## CsRbCd2SbAs (Imm2)
LDA results
average DOS within approximately ±0.4 eV of the Fermi level: 0.107 states/eV per atom

## Sn3P2Se6 (P-3)
PBEsol results
enthalpy of formation: -0.20 eV per atom